Computed values

compound & space group & method & lowest polar vibration [cm⁻¹] \\
\hline
Na$_{5}$Fe$_{3}$Sb$_{2}$O$_{10}$ & P1 & derived from displacements and Berry phases for the dielectric response (r2SCAN+U) & 88 \\